## aqueous cleavage of the Si-Si bond of SiH(OH)-SiH2 in the ring SiH(OH)(SiH2)4 (a cluster model of amorphous silicon) by HF, with 3 extra explicit water molecules and 1 M etchant, via an associative route
ωB97M-V/C-PCM//B3LYP-D4 results
remark: this method missed its lab check; the change with temperature is unreliable
common logarithm of the transition-state theory (TST) rate per bond per second in 1 molar etchant at 80 °C: -0.2

## the aqueous cleavage of the Si-N bond of Si(NHSiH3)2(NH2)-NH2 (a cluster model of silicon nitride) by water (helped by H3PO4), 3 further explicit waters, etchant at 1 mol/L, associative path
r2SCAN-D4/SMD//B3LYP-D4 results
remark: this method missed its lab check; the change with temperature is unreliable; ωB97M-V's Si-N barriers are far below those from measured etch rates
common logarithm of the transition-state theory (TST) rate per bond per second in 1 molar etchant at 80 °C: 3.0
common logarithm of the transition-state theory (TST) rate per bond per second in 1 molar etchant at 160 °C: 5.0

## hydrolysis of the Si–Br bond in Si(SiH3)3–Br (a cluster model of halogen-etched silicon) in aqueous solution, model with 3 extra explicit waters, reacting associatively in pure water
ωB97M-V/C-PCM//B3LYP-D4 results
remark: this method missed its lab check; the change with temperature is unreliable; rough, as its top isn't a saddle
base-10 logarithm of the per-bond Eyring rate (s⁻¹) in neat water at 80 °C: 7.7
base-10 logarithm of the per-bond Eyring rate (s⁻¹) in neat water at 160 °C: 7.5

## aqueous SiF3-OSi(OH)3 + F⁻ reaction (Si–O cleavage, SiO2 cluster model), with 3 extra explicit water molecules and 1 M etchant, via an associative route
LC-ωPBE-D3(BJ)/SMD//B3LYP-D4 results
remark: this method missed its lab check; the change with temperature is unreliable
common logarithm of the transition-state theory (TST) rate per bond per second in 1 molar etchant at 80 °C: 7.0

## acidic Ta–N hydrolysis of TaO(OH)2-NHTaO(OH)2 (oxidized Ta nitride surface cluster) with H3O⁺(aq), reactants plus 3 explicit H2O, etchant conc. 1 M, hydrolysis route
r2SCAN-D4/SMD//B3LYP-D4 results
remark: this method missed its lab check; the change with temperature is unreliable; the metal has fewer neighbors than in many solids, so may react far more easily than its film; the metal may hold too few waters; ωB97M-V's barriers on metals are below measured ones; forms with a further bridge, which can be much lower, were left out
common logarithm of the transition-state theory (TST) rate per bond per second in 1 molar etchant at 80 °C: 6.9
common logarithm of the transition-state theory (TST) rate per bond per second in 1 molar etchant at 160 °C: 8.1

## the aqueous cleavage of the Si-Si bond of SiH(SiH3)2-SiH3 (a cluster model of silicon) by water, 3 further explicit waters, in pure water, direct path with no adduct
DLPNO-CCSD(T)/CBS//B3LYP-D4 plus ωB97M-V/SMD solvation results
remark: this method missed its lab check; the change with temperature is unreliable
base-10 logarithm of the per-bond Eyring rate (s⁻¹) in neat water at 80 °C: -11.5
base-10 logarithm of the per-bond Eyring rate (s⁻¹) in neat water at 160 °C: -8.4

## wet-etch step in which aqueous OH⁻ breaks the Y-O bond of the Y2O3 cluster model Y(OH)F(H2O)-OY(OH)2(H2O), reactants plus 3 explicit H2O, etchant conc. 1 M, hydrolysis route
r2SCAN-D4/SMD//B3LYP-D4 results
remark: this method missed its lab check; the change with temperature is unreliable; the metal has fewer neighbors than in many solids, so may react far more easily than its film; the metal may hold too few waters; ωB97M-V's barriers on metals are below measured ones; forms with a further bridge, which can be much lower, were left out
common logarithm of the transition-state theory (TST) rate per bond per second in 1 molar etchant at 80 °C: 7.6

## solution-phase Ge–H scission by HF (germanium model cluster GeH(GeH3)(OH)–H, water as solvent), adduct-free direct pathway, 1 M etchant, 3 added explicit waters
PBE0-D3(BJ)/SMD//B3LYP-D4 results
remark: this method missed its lab check; the change with temperature is unreliable; ωB97M-V's barriers for Ge and SiGe are far above those from measured etch rates
common logarithm of the transition-state theory (TST) rate per bond per second in 1 molar etchant at 80 °C: -5.7

## aqueous-phase scission of the silicon–oxygen bond in Si(OH)3-OSi(OH)3 (a molecular model for SiO2) by NH3, with 3 extra explicit water molecules and 1 M etchant, via an associative route
r2SCAN-D4/SMD//B3LYP-D4 results
remark: this method missed its lab check; the change with temperature is unreliable
common logarithm of the transition-state theory (TST) rate per bond per second in 1 molar etchant at 80 °C: -1.7

## aqueous cleavage of the Ge-N bond of Ge(OH)3-NHGeH3 (a cluster model of germanium oxynitride) by HF with H3O⁺, microsolvated by 3 additional H2O, c(preassociated etchant) = 1 mol/L, associative path
PBE0-D3(BJ)/SMD//B3LYP-D4 results
remark: this method missed its lab check; the change with temperature is unreliable
log10(k_Eyring/s⁻¹) per bond at 80 °C with 1 mol/L pre-associated etchant: 4.8

## the aqueous cleavage of the Si-N bond of Si(OPO(OH)2)(OH)2-NHSiH3 (a cluster model of nitride in phosphoric acid) by water (helped by H3PO4), 3 further explicit waters, etchant at 1 mol/L, associative path
PBE0-D3(BJ)/SMD//B3LYP-D4 results
remark: this method missed its lab check; the change with temperature is unreliable; ωB97M-V's Si-N barriers are far below those from measured etch rates
common logarithm of the transition-state theory (TST) rate per bond per second in 1 molar etchant at 80 °C: 8.8
common logarithm of the transition-state theory (TST) rate per bond per second in 1 molar etchant at 160 °C: 8.0

## aqueous Si(SiH3)3-H + OH⁻ reaction (Si-H cleavage, Si cluster model), with 3 extra explicit water molecules and 1 M etchant, via an associative route
ωB97M-V/C-PCM//B3LYP-D4 results
remark: this method missed its lab check; the change with temperature is unreliable
common logarithm of the transition-state theory (TST) rate per bond per second in 1 molar etchant at 80 °C: 0.1

## aqueous reaction of water with the HfO2 model cluster Hf(OH)2F-OHf(OH)3 that breaks the Hf–O bond, neat H₂O, hydrolytic route, 3 added explicit H₂O
ωB97M-V/C-PCM//B3LYP-D4 results
remark: this method missed its lab check; the change with temperature is unreliable; the metal has fewer neighbors than in many solids, so may react far more easily than its film; the metal may hold too few waters; ωB97M-V's barriers on metals are below measured ones; forms with a further bridge, which can be much lower, were left out
base-10 logarithm of the per-bond Eyring rate (s⁻¹) in neat water at 80 °C: 2.4
base-10 logarithm of the per-bond Eyring rate (s⁻¹) in neat water at 160 °C: 4.1

## aqueous cleavage of the Si-P bond of SiH2(OH)-PH2 (a cluster model of phosphorus-doped silicon) by F⁻, with 3 extra explicit water molecules and 1 M etchant, via an associative route
ωB97M-V/C-PCM//B3LYP-D4 results
remark: this method missed its lab check; the change with temperature is unreliable
common logarithm of the transition-state theory (TST) rate per bond per second in 1 molar etchant at 80 °C: 5.9

## reaction in which peracetic acid oxidizes the Ge–Si bond of the SiGe model cluster GeHF2–SiH3 in water, 3 more waters included explicitly, 1 mol dm⁻³ etchant, oxidation proceeds stepwise
LC-ωPBE-D3(BJ)/SMD//B3LYP-D4 results
remark: this method missed its lab check; the change with temperature is unreliable; ωB97M-V's barriers for Ge and SiGe are far above those from measured etch rates
common logarithm of the transition-state theory (TST) rate per bond per second in 1 molar etchant at 80 °C: -2.3

## aqueous reaction Si(NHSiH3)2(NH2)-NH2 + HF2⁻ (Si–N scission, SiN_x cluster model), with 3 extra explicit water molecules and 1 M etchant, via an associative route
ωB97M-V/C-PCM//B3LYP-D4 results
remark: this method missed its lab check; the change with temperature is unreliable; ωB97M-V's Si-N barriers are far below those from measured etch rates
common logarithm of the transition-state theory (TST) rate per bond per second in 1 molar etchant at 80 °C: 3.5

## H2O2-induced Ge–Ge bond oxidation in a GeH(OH)2-GeH3 cluster modeling elemental Ge under aqueous conditions, 3 more waters included explicitly, 1 mol dm⁻³ etchant, oxidation proceeds stepwise
r2SCAN-D4/SMD//B3LYP-D4 results
remark: this method missed its lab check; the change with temperature is unreliable; a lower path may exist; ωB97M-V's barriers for Ge and SiGe are far above those from measured etch rates
common logarithm of the transition-state theory (TST) rate per bond per second in 1 molar etchant at 80 °C: -2.4

## the aqueous cleavage of the Si-N bond of Si(OH)3-NH2 (a cluster model of silicon nitride) by HF with H3O⁺, 3 further explicit waters, etchant at 1 mol/L, its parts already together, associative path
ωB97M-V/C-PCM//B3LYP-D4 results
remark: this method missed its lab check; the change with temperature is unreliable; ωB97M-V's Si-N barriers are far below those from measured etch rates
log10(k_Eyring/s⁻¹) per bond at 80 °C with 1 mol/L pre-associated etchant: 9.2

## aqueous cleavage of the Ta-N bond of TaO(OH)2-NHTaO(OH)2 (a cluster model of the oxidised surface of a nitride of Ta) by HO2⁻ (keeping its O-O bond), 3 added explicit waters, c(etchant) = 1 mol/L, via initial addition of the new group to the metal
r2SCAN-D4/SMD//B3LYP-D4 results
remark: this method missed its lab check; the change with temperature is unreliable; a lower path may exist; the metal has fewer neighbors than in many solids, so may react far more easily than its film; the metal may hold too few waters; ωB97M-V's barriers on metals are below measured ones; forms with a further bridge, which can be much lower, were left out
common logarithm of the transition-state theory (TST) rate per bond per second in 1 molar etchant at 80 °C: 4.6

## aqueous-phase scission of the gallium–oxygen bond in Ga(OH)2(H2O)-OGa(OH)2(H2O) (a molecular model for Ga2O3) by H2SO4, 3 additional explicit water molecules, 1 M preassociated etchant, incoming ligand binds to the metal first
r2SCAN-D4/SMD//B3LYP-D4 results
remark: this method missed its lab check; the change with temperature is unreliable; the metal has fewer neighbors than in many solids, so may react far more easily than its film; the metal may hold too few waters; ωB97M-V's barriers on metals are below measured ones; forms with a further bridge, which can be much lower, were left out
log10(k_Eyring/s⁻¹) per bond at 80 °C with 1 mol/L pre-associated etchant: 4.2
log10(k_Eyring/s⁻¹) per bond at 160 °C with 1 mol/L pre-associated etchant: 5.8

## Si–C bond cleavage by HF in the low-k organosilicate cluster model Si(OSiH3)(OH)2-CH3 in aqueous solution, with 3 extra explicit water molecules and 1 M etchant, via an associative route
r2SCAN-D4/SMD//B3LYP-D4 results
remark: this method missed its lab check; the change with temperature is unreliable
common logarithm of the transition-state theory (TST) rate per bond per second in 1 molar etchant at 80 °C: -10.3

## neutral hydrolysis of the Si–C bond of the SiC or SiCO model cluster Si(OH)F2-CH2SiH3 in water, model with 3 extra explicit waters, reacting associatively in pure water
LC-ωPBE-D3(BJ)/SMD//B3LYP-D4 results
remark: this method missed its lab check; the change with temperature is unreliable
base-10 logarithm of the per-bond Eyring rate (s⁻¹) in neat water at 80 °C: -12.1
base-10 logarithm of the per-bond Eyring rate (s⁻¹) in neat water at 160 °C: -9.0

## hydrolytic cleavage of the silicon–oxygen bond of the low-k organosilicate model compound Si(CH3)2(OH)-OSiH3 by H3O⁺ in aqueous acid, with 3 extra explicit water molecules and 1 M etchant, via an associative route
ωB97M-V/C-PCM//B3LYP-D4 results
remark: this method missed its lab check; the change with temperature is unreliable; probably too high, as the hydronium must stay beside the bond
common logarithm of the transition-state theory (TST) rate per bond per second in 1 molar etchant at 80 °C: -3.5
common logarithm of the transition-state theory (TST) rate per bond per second in 1 molar etchant at 160 °C: -2.3

## the aqueous cleavage of the Ga-As bond of Ga(OH)2(H2O)-AsH2 (a cluster model of GaAs) by acid hydrolysis with H3O⁺, 1 further explicit water, etchant at 1 mol/L, hydrolysis
ωB97M-V/C-PCM//B3LYP-D4 results
remark: this method missed its lab check; the change with temperature is unreliable; the metal has fewer neighbors than in many solids, so may react far more easily than its film; the metal may hold too few waters; with so few waters the separated reactants lie too high, so the etchant seems too reactive; ωB97M-V's barriers on metals are below measured ones
common logarithm of the transition-state theory (TST) rate per bond per second in 1 molar etchant at 80 °C: 0.1
common logarithm of the transition-state theory (TST) rate per bond per second in 1 molar etchant at 160 °C: 2.6

## aqueous oxidation of the Si-Si bond of Si(SiH3)(SnH3)(OH)-SiH3 (a cluster model of SiGeSn) by HO2⁻, 3 more waters included explicitly, 1 mol dm⁻³ etchant, oxidation proceeds stepwise
r2SCAN-D4/SMD//B3LYP-D4 results
remark: this method missed its lab check; the change with temperature is unreliable; a lower path may exist
common logarithm of the transition-state theory (TST) rate per bond per second in 1 molar etchant at 80 °C: 6.2

## the aqueous cleavage of the Si-O bond of Si(OH)3-OSi(OH)3 (a cluster model of SiO2) by F⁻, 1 further explicit water, etchant at 1 mol/L, associative path
DLPNO-CCSD(T)/CBS//B3LYP-D4 plus ωB97M-V/SMD solvation results
remark: this method missed its lab check; the change with temperature is unreliable; with so few waters the separated reactants lie too high, so the etchant seems too reactive
common logarithm of the transition-state theory (TST) rate per bond per second in 1 molar etchant at 80 °C: 6.4

## the aqueous cleavage of the Si-Sn bond of SiH3-SnH3 (a cluster model of SiGeSn) by HF, 3 further explicit waters, etchant at 1 mol/L, associative path
PBE0-D3(BJ)/SMD//B3LYP-D4 results
remark: this method missed its lab check; the change with temperature is unreliable; rough, as its top isn't a saddle
common logarithm of the transition-state theory (TST) rate per bond per second in 1 molar etchant at 80 °C: -1.1

## the aqueous cleavage of the Ge-H bond of GeH(GeH3)2-H (a cluster model of germanium) by HCl, 3 further explicit waters, etchant at 1 mol/L, its parts already together, direct path with no adduct
PBE0-D3(BJ)/SMD//B3LYP-D4 results
remark: this method missed its lab check; the change with temperature is unreliable; ωB97M-V's barriers for Ge and SiGe are far above those from measured etch rates
log10(k_Eyring/s⁻¹) per bond at 80 °C with 1 mol/L pre-associated etchant: -5.1

## splitting of the silicon–hydrogen bond of Si(GeH3)3–H (a cluster mimicking SiGe) by the OH⁻ anion in water, with 3 extra explicit water molecules and 1 M etchant, via an associative route
PBE0-D3(BJ)/SMD//B3LYP-D4 results
remark: this method missed its lab check; the change with temperature is unreliable
common logarithm of the transition-state theory (TST) rate per bond per second in 1 molar etchant at 80 °C: -0.3

## hydrolysis of the Si-Si bond in SiF3-Si(SiH3)3 (a cluster model of silicon) in aqueous solution, model with 3 extra explicit waters, reacting associatively in pure water
PBE0-D3(BJ)/SMD//B3LYP-D4 results
remark: this method missed its lab check; the change with temperature is unreliable
base-10 logarithm of the per-bond Eyring rate (s⁻¹) in neat water at 80 °C: 1.2
base-10 logarithm of the per-bond Eyring rate (s⁻¹) in neat water at 160 °C: 1.7

## the aqueous oxidation of the Si-Si bond of SiH3-SiH3 (a cluster model of silicon) by H2O2, 3 further explicit waters, etchant at 1 mol/L, multistep oxidation
LC-ωPBE-D3(BJ)/SMD//B3LYP-D4 results
remark: this method missed its lab check; the change with temperature is unreliable
common logarithm of the transition-state theory (TST) rate per bond per second in 1 molar etchant at 80 °C: -11.9

## aqueous cleavage of the Si-O bond of Si(CH3)3-OSi(OH)3 (a cluster model of a silylated oxide or low-k film) by water (helped by HF), adduct-free direct pathway, 1 M etchant, 3 added explicit waters
r2SCAN-D4/SMD//B3LYP-D4 results
remark: this method missed its lab check; the change with temperature is unreliable
common logarithm of the transition-state theory (TST) rate per bond per second in 1 molar etchant at 80 °C: -4.1